Simulation summary

r²SCAN+rVV10 run on CrYK₂Se₄ (space group P2/m) finished: cell volume per atom = 26 Å³ per atom
r2SCAN run on AuAg₂Mg₄ (space group R-3m) finished: plasma energy = 5.77 eV, r.m.s. Fermi speed = 10.1 ×10⁵ m/s, λ × ρ0 = 15.7 ×10⁻¹⁶ Ω m², minimum unscreened plasma frequency = 4.21 eV, largest principal plasma frequency = 6.41 eV, product of bulk resistivity and mean free path (ρ0λ) along the optimal axis = 12.9 ×10⁻¹⁶ Ω m²